Simulation summary

Crystal & Space group & Method & Result \\
\hline
CrFe₂Ir₃ & Cmmm & r2SCAN meta-GGA & avg. Bader vol. (Cr) 9.4 Å3; avg. Bader vol. (Fe) 9.5 Å3; avg. Bader vol. (Ir) 17.3 Å3 \\
CsTcHCl6 & Cm & r²SCAN+rVV10 & computed electronic band gap 1.8 eV \\
Cs₂WCl₄F₂ & C2/m & r²SCAN+U+rVV10 & V_zz at the Cs nucleus 4.54 ×10²¹ V/m²; cesium electric field gradient (EFG) asymmetry parameter 0.78; Cs NQCC (absolute value) 0.376 MHz; highest nuclear quadrupole resonance frequency of cesium 0.075 MHz; V_zz at the W nucleus 33.6 ×10²¹ V/m²; tungsten electric field gradient (EFG) asymmetry parameter 0.23 \\
Rb₃NpF₈ & I4/mmm & r²SCAN+U & 4p-projected electron count per Rb site in the occupied bands 6.0; centroid of the occupied Rb 4p PDOS (E_VBM = 0) -7.60 eV; 6d-projected electron count per Np site in the occupied bands 1.2; centroid of the occupied Np 6d PDOS (E_VBM = 0) -3.47 eV; 5f-projected electron count per Np site in the occupied bands 3.3; centroid of the occupied Np 5f PDOS (E_VBM = 0) -1.35 eV \\